Simulation summary

Compound, Case, Theory, Remark, "Kinetic isotope effect on the reverse rate, hydrogen over deuterium (at 125 °C)", "Kinetic isotope effect on the reverse rate, hydrogen over deuterium (at 400 °C)"
"germanium dangling bond with two Si back-bonds and one Ge back-bond near the SiO₂/Si₀.₇₅Ge₀.₂₅(001) interface, Si₀.₇₅Ge₀.₂₅ relaxed", "1.4 Å into the Si0.75Ge0.25 from interface 1, total charge 0, reaction: Ge• + H2 → Ge-H + H", r2SCAN + harmonic transition-state theory, "one path at one site in one model; the released atom ends up bonded, not free; only H's modes are counted; no tunnelling; the same calculation in HSE06 missed its lab check", 3.9, 2.2
"near-interface Si dangling bond backed by three Si, SiO₂ on Si(001)", "0.7 Å into the Si from interface 2, total charge +1, reaction: Si-H + H in a bond of the channel → bare Si + H2", r2SCAN + harmonic transition-state theory, one path at one site in one model; only H's modes are counted; no tunnelling; the same calculation in HSE06 missed its lab check, 2.4, 2.2
Si₄O₅N₂ layer on Si(001), "Si dangling bond (backed by three Si, a model of the Pb1 centre) near the interface, 1.0 Å into the Si from interface 2, total charge 0, reaction: Si• + H2O → Si-OH + H", r2SCAN + harmonic transition-state theory, "one path at one site in one model; the bonds that change differ from those named; the released atom ends up bonded, not free; only H's modes are counted; no tunnelling; not checked against measurements", 2.2, 1.7